DFT results

We ran PBEsol on sulfur interstitial at a 71° mixed dislocation with Burgers vector b = 1/2⟨111⟩ in Ta (Im-3m) (dislocation with b = 1/2⟨111⟩ lying along ⟨111⟩ in the (110) slip plane, defect–image distance 8.5 Å along the line) and found that its S nearest-neighbour distance in bulk is 2.22 Å and its Löwdin partial charge of S in bulk material is 0.30 e. We ran r2SCAN+rVV10 on the reaction Zn-O + H2 → Zn-H + H-O of one molecule with one Zn-O bond in amorphous Zn2SiO4 (at one 2.07 Å bond picked as typical, with the attacked Zn bonded to 5 O, and the leaving O to 1 Si and 3 Zn at angles of 96°, 117° and 121° to the bond) (remark: this method missed its lab check on reaction energies; a learned potential made the glass; other bonds change too; the search is unsure in glasses with a metal; reducing the cations instead may be far more favourable) and found that its Δ_rG at 25 °C and gas partial pressures of 1 bar each is 2.01 eV, its Δ_rG at 400 °C and gas partial pressures of 1 bar each is 2.50 eV and its Δ_rG at 900 °C and gas partial pressures of 1 bar each is 3.15 eV.